Ag2ZnSiS4 (I-42m) by r2SCAN+D3(BJ)-ATM → static ε$_{r}$ 8.5
Al$_{4}$Cu$_{2}$PtIr (Cmm2) by mBEEF → mean atomic volume 13.3 Å³ per atom
ordered InP$_{0.8}$Sb$_{0.2}$ (Imm2), -2.4% biaxial strain parallel to (100) by r2SCAN+D3(BJ)-ATM+SOC → mean atomic volume 26.3 Å³ per atom
GaPt$_{2}$Mg (I4/mmm) by HSE06 → B$_{0}$ 169 GPa
ordered Cs$_{0.25}$Rb$_{0.75}$HSe (P1) by r²SCAN → static ε$_{r}$ 5.9
HfLuNO$_{2}$ (I2$_{1}$2$_{1}$2$_{1}$) by MACE-MPA-0 (machine-learned potential) → heat of formation -2.95 eV/atom
SnSi$_{2}$ (Imm2) by rMGGAC → theoretical minimum vertical band gap 1.183 eV
Zn$_{3}$La (Pmmn) by PBEsol → bulk resistivity at room temperature 46.3 μΩ-cm
IrTaSi (F-43m), -3% axial strain in the [111] direction by DSH → theoretical minimum vertical band gap 1.769 eV
BiSrRb (P4/nmm) by vdW-DF2 → mean atomic volume 50.3 Å³ per atom
RuLa$_{2}$Se (P4/mmm) by mBEEF → heat of formation -1.04 eV/atom
IrAuTe$_{2}$ (R-3m) by vdW-DF3-opt1 (remark: doubtful: it includes the strain energy of another functional's geometry) → heat of formation -0.04 eV/atom